First-principles data

* Si(001)-(2×1) with SB steps having rebonded edges and H passivation away from the reaction site, reaction H2S(g) → SH* + H* (dissociative adsorption) at two neighbouring rebonded atoms at a step's foot (bare Si and bare Si), 4.73 nm² cell: transition-state theory on r2SCAN+rVV10 (remark: this method missed its lab check on barriers; a lower path may exist; the saddle may be that of another motion) base-10 logarithm of the per-site rate (s⁻¹, per free site) of barrier crossing from the gas at 1 Torr and 1000 °C 4.7